Simulation summary

FeScBa2O6 in P4/mmm, 120° spiral magnetic order by rVV10 (remark: doubtful) => energy referenced to the calculation started from parallel spins 73.33 meV per Fe atom